Computed values

Compound; Space group; Case; Functional; Remark; Result
AsS2; P21; Ga substituting for As (site 3 of 4), 1 in 8; LDA; -; "calculated widest gap in the density of states around EF 1.217 eV; calculated ε(lowest unoccupied) − ε(highest occupied) 1.217 eV"
L21 FeCo2Ga; -; (110) slab, 6.0 Å thick; HSE06; doubtful; work function 4.73 eV
Sc5TiAs6; C2/m; (010) slab, 5.7 Å thick; PBEsol; -; work function 3.92 eV
K2LiSb; Cmcm; Na on the Li site (NaLi), 1/8 substitution; r2SCAN; -; "unit-cell parameter a 10.54 Å; cell parameter along the b axis 8.738 Å; cell length c 6.282 Å; mean dopant-site bond length (CN = 2) 2.912 Å; change in cell volume per atom 1.399 %"
LiDySe2; R-3m; (11-20) slab, 4.0 Å thick; PBEsol; -; "average distance from each atom to its closest neighbor 2.549 Å; film thickness t from the outermost nuclear positions 2.243 Å; minimum interatomic distance 2.508 Å"
TbCuSi; P63/mmc; neutral antisite Si on the Cu sublattice (SiCu), 24-atom supercell, elemental reference states; PBEsol; -; E_form -0.41 eV
Ti3O4; Fmmm; -; PBEsol; -; near-Fermi-level density of states (DOS, window half-width ≈ 0.4 eV) 0.370 states/eV per atom
Ti2TaGe2; P4/mbm; -; MS2; -; near-Fermi-level density of states (DOS, window half-width ≈ 0.4 eV) 0.483 states/eV per atom
Ir3Si; -; (101) thin film, ~11 Å thick, outermost Ir replaced by Rh; r2SCAN; -; near-Fermi-level density of states (DOS, window half-width ≈ 0.2 eV) 0.707 states/eV per atom
Y2C3N6; C2/m; -; DD-RSH-CAM; -; "calculated widest gap in the density of states around EF 4.616 eV; calculated ε(lowest unoccupied) − ε(highest occupied) 4.616 eV"
YZrB4; P6/mmm; (11-20) surface, 8.0 Å film; HSEsol; -; work function 3.38 eV
Na2LiRh3S6; R-3; -; PET-OMat-S (machine-learned potential); -; "polycrystalline shear wave velocity 2.772 km s⁻¹; Debye temperature derived from elastic moduli 354.0 K"
Pd3B; P6322; -; HSE06; doubtful: it includes the strain energy of another functional's geometry; formation energy from the elements -0.36 eV per atom
Y2RuF2; I4/mmm; (100) slab, 3.5 Å thick; vdW-DF-C09; -; calculated Eg 0.00 eV
YGe3; Cmcm; (100) slab, 6.0 Å thick; PBEsol; -; near-Fermi-level density of states (DOS, window half-width ≈ 0.2 eV) 0.647 states/eV per atom
TiTa3Co8; P-4m2; Sc on the Ta site (ScTa) (next to 12 Co and 4 Ta), 1/6 substitution; PBEsol+DMFT; -; "largest local d moment surviving at long times in the paramagnet 0.288 μB; largest equal-time local magnetic moment of any d shell 1.624 μB"
Ca2Au3Bi; P6/mmm; Mg on the Ca site (MgCa) (next to 8 Au, 4 Bi and 2 Ca), 25% Mg doping; r2SCAN; doubtful; near-Fermi-level density of states (DOS, window half-width ≈ 0.4 eV) 0.298 states/eV per atom
Mn2Sn3O8; C2/m; (100) surface, 10.0 Å film; MACE-MPA-0 (machine-learned potential); -; E_surf 0.57 J m⁻²
LiFeC2O6; R-3; S on the O site (SO), 1/24 substitution; PBEsol; "not the ground state; doubtful"; calculated widest gap in the density of states around EF 0.242 eV
WMo3Se4Te4; -; sheet; PBEsol; doubtful; conduction band minimum below the vacuum level 4.09 eV
ZrNi2Si2; I4/mmm; Y on the Zr site (YZr), 1/5 substitution; r2SCAN; -; "unit-cell parameter a 3.791 Å; cell length c 9.596 Å; mean dopant-site bond length (CN = 16) 3.004 Å; change in cell volume per atom 1.692 %"
Rh3Sn; Fmmm; -; PBEsol; doubtful: it relaxed to a cell whose proportions differ from the given one's by over 8%; volume 14.9 Å³ per atom
ZrPbO4; I41md; (110) slab, 9.8 Å thick; r2SCAN; -; calculated lowest direct bandgap 1.619 eV
Zr4AuC2As; P-6m2; Hf on the Zr site (HfZr) (site 2 of 2), 1/16 substitution; r2SCAN; -; "unit-cell parameter a 3.419 Å; cell length c 13.20 Å; mean dopant-site bond length (CN = 3) 2.317 Å; change in cell volume per atom -0.214 %"
PtNi2Si3; R3m; (11-20) slab, 7.4 Å thick; SevenNet-l3i5 (machine-learned potential); doubtful: the cells may differ in a second way, such as a distortion that only some of them made, so their differences needn't come from the stated change; E_surf 1.34 J m⁻²
Au2AgIn2; Pmmn; neutral In vacancy (10-fold site), 30-atom cell; HSE06; -; near-Fermi-level density of states (DOS, window half-width ≈ 0.4 eV) 0.295 states/eV per atom
Ti3NbAl2C2; P3m1; Hf on the Nb site (HfNb), 1/4 substitution; r2SCAN; -; "unit-cell parameter a 3.075 Å; cell length c 13.82 Å; mean dopant-site bond length (CN = 3) 2.243 Å; change in cell volume per atom 0.930 %"
Mn2Fe4Ni; R-3m; -; r2SCAN; -; formation energy from the elements 0.58 eV per atom
WMo3C2; P2; -; r2SCAN; -; near-Fermi-level density of states (DOS, window half-width ≈ 0.4 eV) 0.524 states/eV per atom
SnSb2Te4; R-3m; Na on the Sn site (NaSn), 1/4 substitution; r2SCAN; doubtful: it includes the strain energy of another functional's geometry; ΔE_sub -1.16 eV
HfTi2Zn3; P4/mmm; (101) slab, 12.0 Å thick; HSE06; -; calculated Eg 0.00 eV
LaYO2Te; I4mm; -; MACE-MPA-0 (machine-learned potential); -; compression modulus 86 GPa